First-principles data

crystalline GaP (F-43m) containing 6.25 S_P impurities per hundred P sites (1.5×10²¹ cm⁻³), neutral dopants on a regular lattice, r2SCAN cell of the dopant-free crystal, SOC off
functional: TASK on r²SCAN geometries
remark: not checked against measurements
M_rms·V_cell for dopant scattering of electrons (q = 1.15 Å⁻¹, states 0.03 eV from E_c): 82 eV Å³

ZnO (P63mc) with P on 6.25% of the Zn sites (2.6×10²¹ cm⁻³), periodic array of neutral dopants, at the undoped r2SCAN lattice, site symmetry m, no spin-orbit coupling
functional: LAK on r²SCAN geometries
remark: not checked against measurements
M_rms·V_cell for dopant scattering of electrons (q = 0.60 Å⁻¹, states 1.05 eV from E_c): 170 eV Å³

α-Ga2O3:Sn (R-3c) with Sn_Ga on 6.25% of Ga sites, 2.6×10²¹ cm⁻³, neutral dopants on a regular lattice, r2SCAN cell of the dopant-free crystal, SOC off
functional: r2SCAN
remark: not checked against measurements
M_rms·V_cell for dopant scattering of electrons (q = 0.86 Å⁻¹, states 1.91 eV from E_c): 88 eV Å³

Pb-doped Si3Ge (P-4m2, 3.12% of Ge sites substituted, 3.8×10²⁰ cm⁻³), ordered alloy supercell, periodic charge-neutral doping, pristine r2SCAN lattice constants, SOC not included
functional: LAK on r²SCAN geometries
remark: not checked against measurements
M_rms·V_cell for dopant scattering of electrons (q = 0.57 Å⁻¹, states 0.21 eV from E_c): 20 eV Å³

hexagonal InN (P63mc) with Sn substituting for 6.25% of the In atoms (2.0×10²¹ cm⁻³), neutral dopants on a regular lattice, r2SCAN cell of the dopant-free crystal, SOC off
functional: HSE06 on r²SCAN geometries
remark: not checked against measurements
M_rms·V_cell for dopant scattering of electrons (q = 0.55 Å⁻¹, states 1.44 eV from E_c): 49 eV Å³